DFT results

DFT (LDA) predicts that a neutral Sb monovacancy (site 2 of 3) in AlGa$_{3}$AsSb$_{3}$ [#1] (pure-element reservoirs, 32-atom supercell) (remark: doubtful: it includes the strain energy of another functional's geometry) has a defect formation energy of 3.24 eV. EV93 predicts that an Ag atom occupying a Pd lattice site in Ni$_{2}$PdSc [#123] (sublattice concentration 1/8) has a N(E) within ~0.4 eV of E$_{F}$ of 0.843 states/eV per atom and a largest on-site spin moment of 0.235 μ_B. r2SCAN+D3(BJ) gives Pd2TeSeI4 [Pm, #6] a volume per atom of 29.6 Å³/atom. DFT (r2SCAN) predicts that Ag4Al3GaS8 [C2] (remark: doubtful) has a hole effective mass m$_{h}$* harmonically averaged over directions of 0.852 m0. DFT (PBEsol) predicts that a Mn atom occupying a Co lattice site (12-fold site) in Co$_{21}$B$_{6}$Sn$_{2}$ [#225] (sublattice concentration 1/21) has an a-axis lattice constant of 10.41 Å, an average distance from the dopant site to its 12 nearest neighbors of 2.471 Å and a volume change per atom of -0.647 %. SevenNet-l3i5 (machine-learned potential) predicts that Ga$_{2}$Cs$_{2}$AsPO [#8] has a volume per atom of 27.4 Å³/atom. DFT (PBEsol) gives a Zn atom occupying a Ga lattice site in GaNiF$_{6}$ [#148] (sublattice concentration 1/4) an a-axis lattice constant of 4.878 Å, a c of 13.00 Å, an average distance from the dopant site to its 6 nearest neighbors of 1.995 Å and a volume change per atom of -0.178 %. r2SCAN+rVV10 predicts that Pb substituting for Cu in delafossite CuAlO2 [R-3m] (6.25% Pb) has a total magnetization of the cell of 1 μ_B and a largest on-site spin moment of 0.073 μ_B. hybrid DFT (HSE06) gives Cs2ZnSnSe4 [I-42m] a formation energy of -0.95 eV per atom. hybrid DFT (HSE06) predicts that AgTiZr [#107] has a N(E) within ~0.2 eV of E$_{F}$ of 0.371 states/eV per atom and an average v$_{F}$ of 4.889 10⁵ m/s. MS0 predicts that a Fe atom occupying a Co lattice site (next to 2 Cu and 6 Sn) in Sn$_{6}$Cu$_{3}$AuCo$_{2}$ [#149] (sublattice concentration 1/6) has a N(E) within ~0.4 eV of E$_{F}$ of 0.412 states/eV per atom, a degree of spin polarisation around E$_{F}$ of 1.13 %, a total magnetization of the cell of 1.563 μ_B and a largest on-site spin moment of 1.852 μ_B. DFT (PBEsol) gives FeRu$_{2}$Ta [#225] a N(E) within ~0.2 eV of E$_{F}$ of 0.653 states/eV per atom, an average v$_{F}$ of 3.240 10⁵ m/s, a degree of spin polarisation around E$_{F}$ of -20.36 % and a largest on-site spin moment of 3.131 μ_B. DFT (r2SCAN) predicts that a (010) slab of Sn$_{2}$Au$_{2}$Sb [#36] (18.8 Å thick) has an average nearest-neighbor distance of 2.744 Å, a slab thickness between the outermost nuclei of 17.93 Å and a shortest nearest-neighbor distance of 2.684 Å. DFT (LDA) gives a neutral Te self-interstitial in Y$_{6}$Sb$_{2}$As$_{3}$Te [#2] (36 atoms per supercell) a N(E) within ~0.4 eV of E$_{F}$ of 0.238 states/eV per atom. SevenNet-0 (machine-learned potential) predicts that S substituting for Se (next to 3 Cd and 1 Zn) in Cd3ZnSe2Te2 [Pm] (1 in 8) has an energy of substitution of 0.04 eV. DFT (r2SCAN) predicts that an Au atom occupying a Mg lattice site in CoMgF$_{5}$ [#15] (sublattice concentration 1/8) (remark: not the ground state) has an a-axis lattice constant of 8.427 Å, a unit-cell parameter b of 6.149 Å, a c of 7.331 Å, an average distance from the dopant site to its 5 nearest neighbors of 2.164 Å and a volume change per atom of 1.944 %. DFT (r2SCAN) gives a (100) slab of Co$_{2}$CaP$_{2}$ [#129] (7.7 Å thick) an E$_{surf}$ of 1.22 J/m². DFT (PBEsol) predicts that Zn substituting for Ag (5-fold site) in BaAg3Sn [I4mm] (1 in 15) (remark: doubtful: the average over energy may be far from the value at the Fermi level itself, and can even change the other way) has a N(E) within ~0.4 eV of E$_{F}$ of 0.431 states/eV per atom. rev-vdW-DF2+U predicts that a Fe atom occupying a Mo lattice site (site 3 of 4) in Mo$_{2}$SSe$_{3}$ [#25] (sublattice concentration 1/8) (remark: doubtful: the moment doesn't fit the electron count, so bands are partly filled on this k-mesh) has a total magnetization of the cell of 2.644 μ_B and a largest on-site spin moment of 3.357 μ_B. DFT (r2SCAN) predicts that a neutral La vacancy in La2NiPtO6 [P21/c] (40-atom cell) has a total magnetization of the cell of 5 μ_B and a largest on-site spin moment of 1.506 μ_B. WC gives a (010) slab of Zn$_{2}$Ca$_{3}$Sr$_{4}$ [#12] (4.2 Å thick) an electron work function of 1.24 eV. vdW-DF3-opt2 predicts that SbH$_{4}$I [#129] has a formation energy of 0.10 eV per atom. DFT (PBEsol) predicts that Ba substituting for Sr (site 3 of 3) in Sr3CaFe4O12 [Amm2] (1 in 6) has an energy of substitution of 0.57 eV. DFT (LDA) gives a neutral S-on-Si antisite defect in Sc$_{5}$SiS$_{5}$ [#12] (44 atoms per supercell) a N(E) within ~0.4 eV of E$_{F}$ of 0.280 states/eV per atom.